formula & space group & theory & N(E) within ~0.4 eV of E$_F$ [states/eV per atom] \\
\hline
Sr$_2$Ca$_3$LaTe$_6$ & C2/m, No. 12 & PBEsol & 0.277 \\